Computed values

1. clean (0001) face of Al2O3 in the alpha phase, Zr atom (bonded to 4 Cl, and to 3 O of the surface) of intact adsorbed ZrCl4, surface concentration Γ = 0.73 nm⁻²: r2SCAN+rVV10 shortest bond length Zr-Cl 2.42 Å, longest bond length Zr-Cl 2.63 Å, shortest bond length Zr-O (to the surface) 2.08 Å, longest bond length Zr-O (to the surface) 2.31 Å, height above the adsorbate-free surface's top heavy atom 1.5 Å